Computed values

With r2SCAN meta-GGA, we obtain for Se₈Sn₃Zr [P2/m, no. 10] a mean density of states in a window of roughly ±0.4 eV centred on E_F of 0.234 states/eV per atom.
With AM05, we obtain for BaCa₂O₃ [Immm, no. 71] (remark: doubtful) a hole effective mass m_h* harmonically averaged over directions of 0.812 m_e.